DFT results

With ωB97X-D3(BJ), we obtain for the gas-phase conversion of SiHF₂CH₃ to SiHF₃ via protonolysis by HF with release of CH₄ a Si-F distance (new bond, first product) of 1.58 Å, a Mayer bond order of the new Si-F bond in the first product of 1.16, a partial atomic charge (Hirshfeld) on Si in product 1 of 0.61 e, a newly formed H–C bond distance in product 2 of 1.10 Å and a Mayer bond order of the new H-C bond in the second product of 1.00.

With B3LYP-D4/C-PCM, we obtain for the second transition state in the aqueous cleavage of the Si-F bond of Si(OH)3-F by acid hydrolysis with H3O⁺ (no further explicit waters, etchant at 1 mol/L, associative path; at this point: Si-F breaks and H transfer) a length of the Si–F bond to the leaving group of 2.054 Å and an imaginary-mode frequency νi (magnitude) of 1074 1/cm.

Calculations on the gas-phase ligand-exchange TS for HfF₄ + SiH(CH₃)₃ → HfHF₃ + SiF(CH₃)₃ (singlet pathway) with ωB97X-D3(BJ) yield an incipient Si–F bond distance of 1.88 Å and a Mayer bond order (MBO) of the Si–F bond being formed of 0.54.

Calculations on the gas-phase ligand-exchange TS for SiF₃CH₃ + Al(CH₃)₃ → SiF₂(CH₃)₂ + Al(CH₃)₂F (singlet pathway) with ωB97X-D3(BJ) yield a Si-F distance (breaking bond) of 1.83 Å, a MBO(Si–F) for the breaking bond of 0.57, an Al-C distance (breaking bond) of 2.15 Å, a MBO(Al–C) for the breaking bond of 0.50, an incipient Si–C bond distance of 2.10 Å and a Mayer bond order (MBO) of the Si–C bond being formed of 0.75.